Simulation summary

- thermal ALD of Rh on Rh(111) from [RhCl(CO)2]2, then AlH3(N(CH3)3), doses: 10 Pa for 2 s then 100 Pa for 10 s, with 5 s purges: a mean-field microkinetic model on rev-vdW-DF2 (worse than guessing on published processes) (remark: this model missed its lab check; the model has no sink for the precursor's carbon, so any that stays limits growth; some by-products' volatility is assumed; saturation is unsure, as dense layers rebuild the surface; no growth of Rh, with solid C favoured; that may be false, as this functional puts deposition too far uphill; the co-reactant alone keeps depositing its own metal; not yet steady) net Rh growth per cycle (100 °C) 0.028 atoms/nm²